First-principles data

HSE06 predicts that a random alloy of Mg0.375Zn0.625SiN2 (Pna2_1) has a theoretical energy gap of 5.04 eV.